crystal, space group, case, theory, "avg. 1NN radial relaxation around the defect (+ outward, − inward) [Å]", max. displacement of host atoms [Å]
Ca2NiTe4O10Cl2, P-1, "neutral Cl vacancy, 38-atom cell", hybrid DFT (HSE06), -0.147, 0.377
TaMo3Ge7Si, Pm, "neutral Mo-on-Ge antisite (next to 4 Ge, 3 Mo and 1 Ta), 24-atom cell", DFT (r2SCAN), 0.021, 0.176
Zr4C2NO, R-3m, "neutral N vacancy, 32-atom cell", DFT (r2SCAN), 0.053, 0.056
Mo2AsS2, "P-1, #2", "S_{As}⁰ center, 30-atom cell", DFT (r2SCAN), 0.021, 0.133
Rh6Ca2B, "Fm-3m, #225", "Rh_{Ca}⁰ center, 36-atom cell", DFT (r2SCAN), -0.133, 0.136
Ge6SSeTe4, Pm, "neutral Se-on-Ge antisite (next to 1 S), 24-atom cell", DFT (r2SCAN), 0.598, 0.610
Pt4MgCa2Si3, "P-4m2, #115", "V_{Si}⁰ center (5-fold site), 30-atom cell", DFT (r2SCAN), 0.069, 0.345
Zn4Pd2Pt3, "P-3m1, #164", "V_{Pd}⁰ center, 36-atom cell", DFT (r2SCAN), -0.042, 0.117